| compound | symmetry | system | observed | functional | remark | enthalpy of formation [eV per atom] |
|---|---|---|---|---|---|---|
| Mn2HF | P-4m2 | - | - | GGA-PBE | doubtful | -0.53 |
| Ga2AlAs2Sb | P3m1, no. 156 | - | - | GGA-PBEsol | - | -0.25 |
| ScGa3B3 | R3m, no. 160 | - | - | GGA-PBE | doubtful: it includes the strain energy of another functional's geometry | 0.27 |
| Cd3Se2Te | P3m1, no. 156 | P3m1 atomic arrangement with 17% mixed pairs | - | WC | doubtful: it includes the strain energy of another functional's geometry | -0.48 |
| InAl2AsBi2 | Cm, no. 8 | - | - | PET-OMAD-S (machine-learned potential) | - | -0.02 |
| HfSiO4 | P321 | - | HfSiO4 (hafnon (zircon structure), I41/amd): formation enthalpy = -2050.6 kJ/mol, or -3.5422 eV/atom (298 K, drop solution calorimetry) | MS2 | doubtful: it includes the strain energy of another functional's geometry | -2.86 |
| ScSi2TaO8 | I-4m2, no. 119 | - | - | r²SCAN | doubtful: it includes the strain energy of another functional's geometry | -3.24 |
| HfZrO4 | P21 | - | - | MACE-MPA-0 (machine-learned potential) | - | -3.63 |
| WC-type MoN | P-6m2 | - | MoN (phase not stated): formation enthalpy = -17 kcal/mol | GGA-PBEsol | - | -0.52 |
| rutile NbO2 | P4_2/mnm, no. 136 | - | formation enthalpy = -797 kJ/mol (rutile type) | revTPSS | doubtful: it includes the strain energy of another functional's geometry | -2.49 |
| Pb5C4Ge | Imm2 | - | - | TPSS | doubtful: it includes the strain energy of another functional's geometry | 1.26 |
| CdCl2 | - | 2D slab | - | GGA-PBE | - | -1.19 |